Computed values

crystal & system & functional & remark & result \\
\hline
amorphous 60.8HfO2·13.9Nb2O5·12.7La2O3·12.7BaO & - & r2SCAN+rVV10 & a learned potential made the glass; this method failed its lab check; its conductivities tend to be low & κAF at 600 K 0.809 W/m-K \\
amorphous SiO0.959N0.694 & - & r2SCAN+rVV10 & a learned potential made the glass; the cells have voids & harmonic specific heat at 500 K 0.963 J g⁻¹ K⁻¹; harmonic specific heat at 600 K 1.03 J g⁻¹ K⁻¹ \\
amorphous Si77Y23 oxynitride with 17% N & - & r2SCAN+rVV10 & a learned potential made the glass & harmonic specific heat at 100 K 0.223 J g⁻¹ K⁻¹; harmonic specific heat at 150 K 0.349 J g⁻¹ K⁻¹; harmonic specific heat at 200 K 0.455 J g⁻¹ K⁻¹; harmonic specific heat at 250 K 0.543 J g⁻¹ K⁻¹; harmonic specific heat at 300 K 0.615 J g⁻¹ K⁻¹; harmonic specific heat at 400 K 0.722 J g⁻¹ K⁻¹ \\
amorphous 5.8Al2O3·94.2TeO2 & - & r2SCAN & a learned potential made the glass & dielectric constant κ (static) 19.092 \\
amorphous 69.5ZrO2·23.5TiO2·7Bi2O3 & - & r2SCAN+rVV10 & a learned potential made the glass & electronic contribution to the dielectric constant 5.02; static dielectric constant κ 27.6 \\
amorphous 69ZnO·26HfO2·5SiO2 & - & r2SCAN+rVV10 & a learned potential made the glass & density 6.62 g/cm^3 \\
amorphous N52Si48 at 2.982 g/cm³ & - & r2SCAN+rVV10 & a learned potential made the glass; this method failed its lab check; its conductivities tend to be low & κAF at 100 K 0.505 W/m-K; κAF at 150 K 0.813 W/m-K; κAF at 200 K 1.05 W/m-K; κAF at 250 K 1.22 W/m-K; κAF at 400 K 1.51 W/m-K; κAF at 500 K 1.61 W/m-K \\
amorphous 72SnO2·28HfO2 & - & r2SCAN+rVV10 & a learned potential made the glass & density 7.284 g/cm^3; Young modulus 122.627 GPa; average number of nearest neighbors per cation 6.020; average bond length 2.079 Å; per-atom formation energy -2.271 eV per atom \\
amorphous Si17As11Te72 & - & r2SCAN+D3 & a learned potential made the glass & theoretical gap without tail states 1.109 eV \\
amorphous 45.2SnO2·25.8SiO2·21.5ZrO2·7.5In2O3 & - & r2SCAN+rVV10 & a learned potential made the glass & Cahill minimum lattice thermal conductivity at 300 K 0.96 W/m-K; high-temperature minimum thermal conductivity (Cahill model) 1.1 W/m-K; longitudinal sound velocity 5.25 km/s; transverse sound speed cT 2.67 km/s \\
amorphous Hf33.33O66.67 & tin-on-hafnium substitution & HSE06 & this method failed its lab check; a learned potential made the glass; the carrier often lies away from the defect & σ[ε(+1/0)] over sites, level referenced to the VBM 0.23 eV \\
amorphous Si0.82Mg0.18O1.439N0.254 & - & r2SCAN+rVV10 & a learned potential made the glass; the cells have voids & electronic contribution to the dielectric constant 2.50; static dielectric constant κ 5.79 \\